Computed values

- WReO₆ (P4/mmm, tetragonal), W-site Ta (Ta_W), 1 in every 4 substituted: BLYP (remark: doubtful) density of states N(E) averaged over approximately EF ± 0.4 eV 0.159 states/eV per atom
- BaSrSi₄ (I4̄m2, tetragonal): GGA-PBEsol density of states N(E) averaged over approximately EF ± 0.4 eV 0.307 states/eV per atom
- Ti₂InC MAX phase: PW91 density of states N(E) averaged over approximately EF ± 0.4 eV 0.384 states/eV per atom
- Ta2PdS6, W substituting for Ta in a sheet, 16.7% W: GGA-PBEsol density of states N(E) averaged over approximately EF ± 0.4 eV 0.168 states/eV per atom
- CaPt3O4 (Pm-3n): GGA-PBEsol density of states N(E) averaged over approximately EF ± 0.4 eV 0.243 states/eV per atom
- ZrHfCN (I4̄m2, tetragonal): GGA-PBEsol density of states N(E) averaged over approximately EF ± 0.4 eV 0.226 states/eV per atom, alloy formation enthalpy from the P4/mmm parent compounds ZrHfN₂ and ZrHfC₂ -59.87 meV atom⁻¹
- Ir9Ag2Cu (Pm): GGA-PBE density of states N(E) averaged over approximately EF ± 0.4 eV 1.003 states/eV per atom
- fcc Au, neutral N interstitial (Nᵢ), 27-atom host supercell: rVV10 (remark: doubtful) density of states N(E) averaged over approximately EF ± 0.4 eV 0.325 states/eV per atom
- R8 Ge (R-3): LDA density of states N(E) averaged over approximately EF ± 0.4 eV 0.121 states/eV per atom
- LaIn3 (Pm-3m), neutral In vacancy, 32-atom cell: GGA-PBEsol density of states N(E) averaged over approximately EF ± 0.4 eV 0.510 states/eV per atom
- Sn2GeSi (R3m): r²SCAN density of states N(E) averaged over approximately EF ± 0.4 eV 0.026 states/eV per atom
- AuAg₃ (P6₃/mmc, hexagonal), Au-site Ga (Ga_Au), 1 in every 6 substituted: GGA-PBE (remark: doubtful) density of states N(E) averaged over approximately EF ± 0.4 eV 0.249 states/eV per atom
- PdAu (R3̄m, rhombohedral), neutral O interstitial (Oᵢ), +1% equibiaxial strain in (0001) ∥ cubic {111}, supercell size: 32 atoms: GGA-PBE density of states N(E) averaged over approximately EF ± 0.4 eV 0.595 states/eV per atom
- Ti₂CO (R3̄m, rhombohedral), neutral vacancy on the Ti sublattice (V_Ti), 28-atom host supercell: GGA-PBE density of states N(E) averaged over approximately EF ± 0.4 eV 0.335 states/eV per atom
- V₆SnSb (Pm3̄, cubic), Sn-site Bi (Bi_Sn), 1 in every 4 substituted: GGA-PBEsol (remark: doubtful) density of states N(E) averaged over approximately EF ± 0.4 eV 0.913 states/eV per atom
- Ti₂CuAl₃ (Cm, monoclinic), Al-site Zn (Zn_Al) (next to 4 Al, 2 Cu and 6 Ti), 5.56% Zn substitution: GGA-PBE density of states N(E) averaged over approximately EF ± 0.4 eV 0.743 states/eV per atom
- Ca₂Si₃C (R32, rhombohedral), C-site B (B_C), 1 in every 4 substituted: GGA-PBE density of states N(E) averaged over approximately EF ± 0.4 eV 0.255 states/eV per atom
- AuSb2 (Pa-3): r2SCAN+rVV10 density of states N(E) averaged over approximately EF ± 0.4 eV 0.389 states/eV per atom
- CoPt₃Cu₂ (P3m1, trigonal), Pt-site Ir (Ir_Pt) (next to 3 Co and 9 Pt), 8.33% Ir substitution: GGA-PBE density of states N(E) averaged over approximately EF ± 0.4 eV 0.761 states/eV per atom, electron spin polarization in an energy window around EF -28.04 %, total spin magnetic moment of the cell 8.773 μB, largest atomic spin magnetic moment 1.917 μB
- NbMo₂ (P3̄m1, trigonal): GGA-PBEsol density of states N(E) averaged over approximately EF ± 0.4 eV 0.564 states/eV per atom
- Na2Au (I4/mcm): GGA-PBEsol density of states N(E) averaged over approximately EF ± 0.4 eV 0.300 states/eV per atom
- PtNiSi (P3m1, trigonal), neutral vacancy on the Si sublattice (V_Si) (next to 3 Ni and 4 Pt), 24-atom host supercell: GGA-PBE density of states N(E) averaged over approximately EF ± 0.4 eV 0.449 states/eV per atom
- Fe₃Co₂Ni₃ (Pm, monoclinic): GGA-PBE density of states N(E) averaged over approximately EF ± 0.4 eV 1.016 states/eV per atom, electron spin polarization in an energy window around EF -36.41 %, largest atomic spin magnetic moment 2.489 μB
- Ag (Fm3̄m, cubic): r2SCAN+D4 (remark: doubtful: the k-mesh, or the interpolation on it, may be too coarse) density of states N(E) averaged over approximately EF ± 0.4 eV 0.300 states/eV per atom